DFT results

Measurements on ThSiTe (tetragonal) find a density of 8.07 g/cm³ (powder, calculated from X-ray cell). Within r2SCAN, ThSiTe (I4/mmm, tetragonal) is found to have a volumetric mass density of 7.97 g/cm3, a cohesive energy Ec of 5.30 eV atom⁻¹ and a total DOS at the Fermi energy of 0.20 per eV per atom. KNaGeB3 (R-3m, rhombohedral) was studied in r2SCAN, where its volumetric mass density equals 2.62 g/cm3, its energy above the convex hull of competing phases equals 80 meV atom⁻¹ and its cohesive energy Ec equals 4.15 eV atom⁻¹. Ba2CuO2Cl (R-3m, rhombohedral) was studied in PBE, where its volumetric mass density equals 4.40 g/cm3, its energy above the convex hull of competing phases equals -69 meV atom⁻¹ and its cohesive energy Ec equals 4.65 eV atom⁻¹. C2N2S2 (Fdd2) was studied in r2SCAN+D4, where its volumetric mass density equals 1.56 g/cm3 and its energy above the convex hull of competing phases equals 568 meV atom⁻¹. FeAuF6 (iron gold fluoride) (I4/m, tetragonal) was studied in r2SCAN+U, where its volumetric mass density equals 4.65 g/cm3. In the lab, BaSnS2 (orthorhombic) shows a density of 4.586 g/cm³ (experimental). Within r2SCAN+rVV10, BaSnS2 (barium tin sulfide) (C2/c, monoclinic) is found to have a volumetric mass density of 4.58 g/cm3, an energy above the convex hull of competing phases of 46 meV atom⁻¹ and a cohesive energy Ec of 4.45 eV atom⁻¹. SrTa2O6 (strontium tantalum oxide) (P63/mcm, hexagonal) was studied in r2SCAN, where its volumetric mass density equals 6.94 g/cm3, its energy above the convex hull of competing phases equals 40 meV atom⁻¹ and its cohesive energy Ec equals 7.12 eV atom⁻¹. Within r2SCAN, Lu2MgS4 (Fd-3m) is found to have a volumetric mass density of 5.09 g/cm3, an energy above the convex hull of competing phases of -13 meV atom⁻¹ and a cohesive energy Ec of 5.32 eV atom⁻¹. Ba3Al4Ge4 (barium aluminum germanide) (P-6m2, hexagonal) was studied in r2SCAN, where its volumetric mass density equals 4.01 g/cm3, its energy above the convex hull of competing phases equals 156 meV atom⁻¹, its cohesive energy Ec equals 3.66 eV atom⁻¹ and its total DOS at the Fermi energy equals 0.43 per eV per atom. Within r2SCAN+rVV10, PbSe2 (lead selenide) (I4/mcm, tetragonal) is found to have a volumetric mass density of 7.56 g/cm3, an energy above the convex hull of competing phases of 31 meV atom⁻¹ and a cohesive energy Ec of 3.25 eV atom⁻¹. Within r2SCAN, Li6SrON2 (P-6m2, hexagonal) is found to have a volumetric mass density of 2.80 g/cm3 and a cohesive energy Ec of 3.28 eV atom⁻¹. As measured, Ca3(PO4)2 (R-3m) has a density of 3.469 g/cm³ (γ (tuite structure), synthetic, X-ray density). As measured, Ca3(PO4)2 (phase not stated) has a cohesive energy of 7278 kJ/mol (298 K, standard enthalpy of atomisation). Within r2SCAN, Ca3(PO4)2 (R-3m, rhombohedral) is found to have a volumetric mass density of 3.48 g/cm3 and a cohesive energy Ec of 5.87 eV atom⁻¹. InOBr (Pmmn, orthorhombic) was studied in vdW-DF3-opt2, where its volumetric mass density equals 5.43 g/cm3 and its energy above the convex hull of competing phases equals -1 meV atom⁻¹. LaMoO4Br (P-1, triclinic) was studied in r2SCAN, where its volumetric mass density equals 4.52 g/cm3, its energy above the convex hull of competing phases equals 16 meV atom⁻¹ and its cohesive energy Ec equals 5.85 eV atom⁻¹. ScRhB (scandium rhodium boride) (P-62m, hexagonal) was studied in r2SCAN, where its volumetric mass density equals 6.82 g/cm3, its energy above the convex hull of competing phases equals 107 meV atom⁻¹, its cohesive energy Ec equals 6.06 eV atom⁻¹ and its total DOS at the Fermi energy equals 0.31 per eV per atom. Within r2SCAN, CsTl3F4 (cesium thallium fluoride) (R3m, rhombohedral) is found to have a volumetric mass density of 6.95 g/cm3, an energy above the convex hull of competing phases of 20 meV atom⁻¹ and a cohesive energy Ec of 3.41 eV atom⁻¹. Within PBE, Pt5GaSb2 (Pbam) (no spin) is found to have a volumetric mass density of 14.67 g/cm3, a cohesive energy Ec of 4.74 eV atom⁻¹ and a total DOS at the Fermi energy of 0.37 per eV per atom. ZrMnBe intermetallic (Cmcm, orthorhombic) was studied in r2SCAN, where its volumetric mass density equals 5.81 g/cm3, its energy above the convex hull of competing phases equals 74 meV atom⁻¹, its cohesive energy Ec equals 4.36 eV atom⁻¹ and its total DOS at the Fermi energy equals 0.67 per eV per atom. Sm3Rh2 (R-3) was studied in PBE, where its volumetric mass density equals 8.79 g/cm3, its energy above the convex hull of competing phases equals -1 meV atom⁻¹ and its total DOS at the Fermi energy equals 0.64 per eV per atom. Lu3SnB (Pm-3m) was studied in r2SCAN, where its volumetric mass density equals 9.49 g/cm3, its energy above the convex hull of competing phases equals 32 meV atom⁻¹, its cohesive energy Ec equals 5.08 eV atom⁻¹ and its total DOS at the Fermi energy equals 0.25 per eV per atom. Experiment gives V2O5 (Pmmn) a cohesive energy of 5.56 eV per atom. Experiment gives V2O5 (orthorhombic, Pmmn) a density of 3.35 g/cm³ (theoretical density). Within r2SCAN, V2O5 (vanadium oxide) (C2, monoclinic) (without spin polarization) is found to have a volumetric mass density of 2.27 g/cm3 and a cohesive energy Ec of 5.79 eV atom⁻¹. Within r2SCAN+rVV10, BaSiOS2 (P21, monoclinic) is found to have a volumetric mass density of 3.41 g/cm3, an energy above the convex hull of competing phases of 84 meV atom⁻¹ and a cohesive energy Ec of 5.38 eV atom⁻¹. When Ni3Bi2S2 (parkerite, Pmc21) is measured, the density is 8.4 g/cm³. Ni3Bi2S2 (R-3m) was studied in r2SCAN, where its volumetric mass density equals 7.00 g/cm3, its energy above the convex hull of competing phases equals 238 meV atom⁻¹, its cohesive energy Ec equals 3.57 eV atom⁻¹ and its total DOS at the Fermi energy equals 0.44 per eV per atom. La2NiVO6 (P21/c) was studied in r2SCAN+U, where its volumetric mass density equals 6.70 g/cm3.